1. NbRh5Si (space group #123): r2SCAN formation energy per atom -0.62 eV per atom
2. Sc5Si6Y5 (space group #38): r2SCAN formation energy per atom -0.79 eV per atom
3. Ni2PtTi (space group #63): r2SCAN formation energy per atom -0.67 eV per atom
4. As2GeO4 (space group #14): r2SCAN formation energy per atom -1.24 eV per atom
5. sodium phosphide (Na3P) (space group #185): r2SCAN formation energy per atom -0.47 eV per atom; vs observed: Na3P (Na3As type, P63/mmc): formation enthalpy -32 kcal/mol, or -0.347 eV/atom
6. Y2As (space group Pnma): r²SCAN+rVV10 formation energy per atom -1.14 eV per atom
7. CdKLiO2 (space group #12): r2SCAN formation energy per atom -1.50 eV per atom
8. Br10Cu3Rb4 (space group #139): r²SCAN+U+rVV10 formation energy per atom -1.17 eV per atom